Formula  Space group  Case  Functional  Mean radial displacement of the defect's first coordination shell (positive outward) [Å]  Maximum atomic displacement in the host lattice [Å]
monoclinic Ti2Se3  No. 11  neutral Se-site vacancy (3-fold site), 30-atom supercell  r²SCAN  0.308  0.348
Ca9In4N  P-1  neutral Ca vacancy (13-fold site), 28-atom cell  r²SCAN  -0.017  0.310
trigonal Na3Ba3PBi2  No. 157  neutral Bi-site vacancy, 27-atom supercell  r²SCAN  0.030  0.045
tetragonal Sc2HfRu3  No. 123  neutral Sc on the Hf site, 24-atom supercell  r²SCAN  0.013  0.017